DFT results

Within DFT (r2SCAN), V_{Zn}[0] in La2Zn6Ge3 [#189] (Wyckoff site 3g, x = 0.71, y = 0, z = 0.5, zinc-rich environment) is found to have a defect formation enthalpy ΔH_f of 0.6 eV.
Within DFT (r2SCAN), a neutral W vacancy in TaW3 [Immm] (site 2c at 0.5 0.5 0, W-rich) is found to have a defect formation enthalpy ΔH_f of 4.1 eV.
Within DFT (r2SCAN), V_{Co}[0] in U2Co3Si [#194] (cobalt-rich environment) is found to have a defect formation enthalpy ΔH_f of 2.0 eV.
V_{Mn}[0] in A-site-ordered perovskite YMn3Al4O12 (manganese-rich environment) was studied in r²SCAN+U, where its defect formation enthalpy ΔH_f equals 8.7 eV.
Within DFT (r2SCAN), V_{Co}[0] in CoPt2S4 [#74] (cobalt-rich environment) is found to have a defect formation enthalpy ΔH_f of 2.5 eV.
V_{Ge}[0] in chalcopyrite BeGeP2 (germanium-rich environment) was studied in DFT (r2SCAN) (remark: ends as P on Ge's site beside a vacancy of P), where its defect formation enthalpy ΔH_f equals 2.5 eV.
Within DFT (r2SCAN), V_{Tb}[0] in TbCd2 [#191] (terbium-rich environment) is found to have a defect formation enthalpy ΔH_f of 2.1 eV.
V_{Fe}[0] in MnFe3Co4 [#229] (iron-rich environment) was studied in DFT (r2SCAN) (remark: ends as Co on Fe's site beside a vacancy of Co), where its defect formation enthalpy ΔH_f equals 2.7 eV.
Within DFT (r2SCAN), V_{Al}[0] in ScNiAl2 [#63] (aluminum-rich environment) is found to have a defect formation enthalpy ΔH_f of 2.9 eV.
V_{La}[0] in LaAlGe [#109] (lanthanum-rich environment) was studied in DFT (r2SCAN), where its defect formation enthalpy ΔH_f equals 3.8 eV.
A neutral Ga vacancy in Sr2GaSbO6 [I4/m] (Ga-rich) was studied in DFT (r2SCAN), where its defect formation enthalpy ΔH_f equals 9.6 eV.
Within DFT (r2SCAN), a neutral Ba vacancy in BaMn2Ge2 [I4/mmm] (Ba-rich) is found to have a defect formation enthalpy ΔH_f of 3.6 eV.
Within DFT (r2SCAN), V_{Sc}[0] in B2 ScZn [#221] (scandium-rich environment) is found to have a defect formation enthalpy ΔH_f of 2.4 eV.
A neutral Li vacancy in β-Li3PO4 [Pmn21] (site 2a at 0 0.16 0, Li-rich) was studied in DFT (r2SCAN), where its defect formation enthalpy ΔH_f equals 5.8 eV.
V_{Y}[0] in Y3WB7 [#63] (Y-rich growth conditions, 4c site at fractional coordinates (0, 0.24, 0.25)) was studied in DFT (r2SCAN), where its defect formation enthalpy ΔH_f equals 4.8 eV.
Within DFT (r2SCAN), V_{O}[0] in SrCu2O3 [#65] (Wyckoff 4j, x = 0, y = 0.17, z = 0.5, oxygen-rich growth) is found to have a defect formation enthalpy ΔH_f of 2.6 eV.
Within DFT (r2SCAN), V_{Mg}[0] in Mg3TiNi2 [#227] (magnesium-rich environment) is found to have a defect formation enthalpy ΔH_f of 2.0 eV.
Within DFT (r2SCAN), V_{N}[0] in rock-salt HfN (nitrogen-rich environment) is found to have a defect formation enthalpy ΔH_f of 3.4 eV.
A neutral O vacancy in pyrochlore La2Hf2O7 [Fd-3m] (site 48f at 0.42 0.12 0.12, O-rich) was studied in DFT (r2SCAN), where its defect formation enthalpy ΔH_f equals 6.9 eV.
Within DFT (r2SCAN), V_{Hf}[0] in HfPtSi [#62] (hafnium-rich environment) is found to have a defect formation enthalpy ΔH_f of 3.6 eV.
Within DFT (r2SCAN), V_{Ti}[0] in Cu2TiTe3 [#12] (titanium-rich environment) is found to have a defect formation enthalpy ΔH_f of 3.5 eV.
Within DFT (r2SCAN), a neutral Ge vacancy in Cu3GeO2(PO4)2 [P21/m] (Ge-rich) is found to have a defect formation enthalpy ΔH_f of 8.2 eV.
Within DFT (r2SCAN), V_{F}[0] in tetragonal LaOF (fluorine-rich environment) is found to have a defect formation enthalpy ΔH_f of 6.7 eV.
A neutral O vacancy in scheelite-type SrMoO4 [I41/a] (O-rich) was studied in DFT (r2SCAN), where its defect formation enthalpy ΔH_f equals 5.4 eV.